DFT results

Formula & Case & Theory & Remark & d$_{NN}$ of Sn [Å] \\
\hline
Sn interstitial in amorphous SiBCN with an H content of 8% & charge 0 e, most stable site in each amorphous cell, cell-averaged & DFT-r2SCAN & this method missed its lab check; the glass is a bond-switching model; the guest binds to a flaw of the glass in some cells & 2.20 \\